Calculated properties

DD-RSH-CAM gives SnSi5N8 [Pm] (+2.25% shear strain between [010] and [001]) (remark: doubtful: differences from other cells or methods may come from unequal k-meshes, smearings or other settings) a calculated lowest direct bandgap of 5.664 eV.
r²SCAN gives Cs₆BiSbSe₆ [R3m, no. 160] a calculated lowest direct bandgap of 2.065 eV.
HSEsol gives AgZn₂GaO₄ [I4̄2m, no. 121] (P = 4 GPa) a calculated lowest direct bandgap of 1.821 eV.
HISS predicts that C₅H₅NSe₃ [P1̄, no. 2] has a calculated lowest direct bandgap of 2.053 eV.
GGA-PBEsol gives Cd₃Zn₂S₂Te₃ [Imm2, no. 44] a calculated lowest direct bandgap of 0.619 eV.
r²SCAN gives brownmillerite-type Sr₂In₂O₅ (uniaxially strained by -1% along [010]) a calculated lowest direct bandgap of 1.452 eV.
MS1 predicts that Hf₂Ge₂TiO₁₀ [R3m, no. 160] (lattice parameters set to Hf₂Zr₂TiO₁₀ values) has a calculated lowest direct bandgap of 2.004 eV.
HSE gives Zn₄SSe₃ [Amm2, no. 38] a calculated lowest direct bandgap of 2.528 eV.